formula & symmetry & functional & enthalpy of formation [eV atom⁻¹] & measured \\
\hline
cotunnite-type barium dichloride & - & r²SCAN+rVV10 & -3.0 & formation enthalpy -205.6 kcal/mol (298 K) \\
orthorhombic TaNiKS$_{3}$ & Cmcm, #63 & DFT (PBE) & -1.0 & - \\
trigonal Hf$_{2}$ON$_{2}$ & P-3m1, #164 & DFT (r2SCAN) & -2.3 & - \\
LiNdCd2 & Fm-3m & DFT (r2SCAN) & -0.3 & - \\